Calculated properties

Compound  Space group  Case  Method  Remark  Result
Sr2HgPAs  Cmc21  -  SevenNet-0 (machine-learned potential)  doubtful: it relaxed to a cell whose proportions differ from the given one's by over 8%  shear modulus (Hill average) 15.71 GPa; Young's modulus (Hill average) 40.43 GPa; Poisson's ratio (Hill average) 0.287; longitudinal speed of sound in a polycrystal 3.088 km/s; transverse speed of sound in a polycrystal 1.689 km/s; elastic Debye temperature 182.4 K
Mn2 N1 Ni1 Pt1  P4/mmm  at 10 GPa  SevenNet-0 (machine-learned potential)  -  shear modulus (Hill average) 66.82 GPa; Young's modulus (Hill average) 178.1 GPa; elastic constant C11 306.6 GPa; elastic constant C12 138.5 GPa; elastic constant C13 106.7 GPa; elastic constant C33 286.6 GPa
Ge1 Pt1 Si1 Ti1  P4mm  -  MACE-MPA-0 (machine-learned potential)  -  shear modulus (Hill average) 46.29 GPa; Young's modulus (Hill average) 124.2 GPa; elastic constant C11 137.8 GPa; elastic constant C12 113.3 GPa; elastic constant C13 109.4 GPa; elastic constant C33 298.3 GPa
Ag6 As1 P1 S8  Pm  -  PET-OMAD-S (machine-learned potential)  -  shear modulus (Hill average) 15.09 GPa; Young's modulus (Hill average) 41.31 GPa; Poisson's ratio (Hill average) 0.368; longitudinal speed of sound in a polycrystal 3.827 km/s; transverse speed of sound in a polycrystal 1.747 km/s; elastic Debye temperature 211.8 K
fergusonite yttrium niobate  -  -  PET-OMat-S (machine-learned potential)  -  shear modulus (Hill average) 54.08 GPa; Young's modulus (Hill average) 142.8 GPa; Poisson's ratio (Hill average) 0.320; longitudinal speed of sound in a polycrystal 6.180 km/s; transverse speed of sound in a polycrystal 3.179 km/s; elastic Debye temperature 454.1 K
Ca1 In1 Ru1  Pnma  -  MACE-MPA-0 (machine-learned potential)  -  shear modulus (Hill average) 25.92 GPa; Young's modulus (Hill average) 68.89 GPa; Poisson's ratio (Hill average) 0.329; longitudinal speed of sound in a polycrystal 4.019 km/s; transverse speed of sound in a polycrystal 2.029 km/s; elastic Debye temperature 239.9 K
Ga1 K1 S4 Sn1  I-4  -  PBEsol+D3(BJ)  -  shear modulus (Hill average) 10.72 GPa; Young's modulus (Hill average) 27.59 GPa; elastic constant C11 47.12 GPa; elastic constant C12 13.46 GPa; elastic constant C13 13.69 GPa
Ba2 Br1 Sb1  R-3m  -  SevenNet-l3i5 (machine-learned potential)  -  shear modulus (Hill average) 9.50 GPa; Young's modulus (Hill average) 25.64 GPa; elastic constant C11 40.63 GPa; elastic constant C12 20.08 GPa; elastic constant C13 24.50 GPa; elastic constant C33 36.45 GPa
Bi1 Cd1 F1 O2  P2₁/m  -  SevenNet-0+D3(BJ) (machine-learned potential)  -  shear modulus (Hill average) 17.86 GPa; Young's modulus (Hill average) 46.50 GPa; Poisson's ratio (Hill average) 0.302
V4ZnSnC2  P-6m2  -  PET-OMat-S (machine-learned potential)  -  shear modulus (Hill average) 91.11 GPa; Young's modulus (Hill average) 225.7 GPa; elastic constant C11 274.0 GPa; elastic constant C12 85.80 GPa; elastic constant C13 83.17 GPa; elastic constant C33 246.1 GPa
Rh5 Sb1 Sc1  P4/mmm  -  PET-MAD-S 1.6 (machine-learned potential)  -  shear modulus (Hill average) 58.31 GPa; Young's modulus (Hill average) 156.9 GPa; elastic constant C11 230.0 GPa; elastic constant C12 127.3 GPa; elastic constant C13 153.7 GPa; elastic constant C33 195.5 GPa
Ge3 Ni2 Rh1 Sc3  Amm2  -  SevenNet-l3i5 (machine-learned potential)  -  shear modulus (Hill average) 44.71 GPa; Young's modulus (Hill average) 120.0 GPa; Poisson's ratio (Hill average) 0.343; longitudinal speed of sound in a polycrystal 5.283 km/s; transverse speed of sound in a polycrystal 2.586 km/s; elastic Debye temperature 344.5 K
ordered Ge₀.₅Si₀.₅O₂  Cmmm  on the lattice of SnSiO4  MACE-MPA-0 (machine-learned potential)  -  shear modulus (Hill average) 103.0 GPa; Young's modulus (Hill average) 231.8 GPa; Poisson's ratio (Hill average) 0.125; longitudinal speed of sound in a polycrystal 7.339 km/s; transverse speed of sound in a polycrystal 4.803 km/s; elastic Debye temperature 722.2 K
Al2 Ga3 N6 Y1  C222  -  r²SCAN  -  shear modulus (Hill average) 74.88 GPa; Young's modulus (Hill average) 197.2 GPa; Poisson's ratio (Hill average) 0.317; longitudinal speed of sound in a polycrystal 7.470 km/s; transverse speed of sound in a polycrystal 3.869 km/s
Ag2 Al3 Co1 Mo2  P4mm  -  EAM (force field)  -  shear modulus (Hill average) 33.68 GPa; Young's modulus (Hill average) 90.61 GPa; elastic constant C11 128.4 GPa; elastic constant C12 95.19 GPa; elastic constant C13 81.50 GPa; elastic constant C33 111.6 GPa
Al2 As3 Ga2 Sb1  R3m  on the lattice of Ga2Al2P3Sb  r²SCAN  -  shear modulus (Hill average) 43.10 GPa; Young's modulus (Hill average) 112.4 GPa; elastic constant C11 161.7 GPa; elastic constant C12 65.23 GPa; elastic constant C13 58.23 GPa